Calculated properties

| Compound | Symmetry | Case | Theory | Remark | net spin magnetisation per cell [μ_B] | Largest on-site spin moment [μ_B] |
|---|---|---|---|---|---|---|
| BeHgGeSe4 | I-4 | neutral Hg vacancy, 35-atom cell | r2SCAN+D3(BJ)-ATM | - | 2 | 0.207 |
| Mg₃Cd₃Zn₂S₈ | P4̄ | neutral zinc vacancy (V_{Zn}) (site 1 of 2), 32-site supercell | DFT-PBEsol | doubtful: the moment doesn't fit the electron count, so bands are partly filled on this k-mesh | 0.569 | 0.068 |
| K2PdO2 | Cmc21 | neutral Li interstitial, 30-atom cell | MS-B86bl | - | 1 | 0.643 |
| Cu₄MnSi₂S₇ | P1 | neutral sulfur vacancy (V_{S}) (site 4 of 4), 28-site supercell | DFT-PBEsol | - | 10 | 4.132 |
| RbMgSbBr6 | P312 | Te substituting for Br, 5.56% Te | DFT (r2SCAN) | - | 1 | 0.573 |
| Ni2SiO4 | Fd-3m | Cu substituting for Ni, 1 in 8 | DFT-PBEsol | - | 15 | 1.594 |
| LiTaCoAl | F-43m | neutral Al-on-Ta antisite, 32-atom cell | DFT (LDA) | - | 0.011 | 0.001 |
| tin disulfide | I4₁/amd | iridium substitutional on tin (Ir_{Sn}), site fraction 1/8 | r2SCAN+D3(BJ) | - | 0.999 | 0.351 |